{"formula": "2H-aluminum nitride", "case": "Na(Al) defect, charge 0, spin 1, about Cs symmetry, nucleus: Na with 4 N at 2.15 to 2.21 Å, part of the defect, 2.21 Å from the atom with the most spin", "xc": "r2SCAN on HSE06 geometries", "C_Q(²³Na) [MHz]": -5.10, "net unpaired spin inside the atomic Voronoi polyhedron [electrons]": 0.053}
{"formula": "α-Al2O3", "sg": "R-3c", "case": "Na on Al's site, charge 0, spin 1, about C1 symmetry, nucleus: Na with 6 O at 2.04 to 2.24 Å, part of the defect, 2.1 Å from the atom with the most spin", "xc": "PBEsol on HSE06 geometries", "C_Q(²³Na) [MHz]": -4.44, "net unpaired spin inside the atomic Voronoi polyhedron [electrons]": 0.022}